Simulation summary

| crystal | case | functional | length of the Ge–Si bond to the leaving group [angstrom] | magnitude of the unstable-mode frequency [1/cm] |
|---|---|---|---|---|
| third saddle point on the path for oxidation of the Ge-Si bond of the Ge(SiH3)(OH)2-SiH3 cluster (SiGe model) by H2O2 in water | no further explicit waters, etchant at 1 mol/L, multistep oxidation; at this point: Ge-Si breaks | B3LYP-D4/C-PCM | 2.556 | 152 |
| second transition state in the aqueous cleavage of the Ge-Si bond of GeH2-Si on an edge of a ten-atom cage cut from silicon and capped with H, as on a (100) face, with Si elsewhere (a cluster model of SiGe) by F⁻ | 3 further explicit waters, etchant at 1 mol/L, direct path with no adduct; at this point: Ge-F breaks and H transfer | B3LYP-D4/C-PCM | 4.213 | 1159 |
| the first transition state in the aqueous oxidation of the Ge-Si bond of Ge(SiH3)3-SiH3 (a cluster model of SiGe) by H2O2 with HF | 3 further explicit waters, etchant at 1 mol/L, its parts already together, multistep oxidation; at this point: Si-O forms and 2 H transfers | B3LYP-D4/C-PCM | 2.418 | 521 |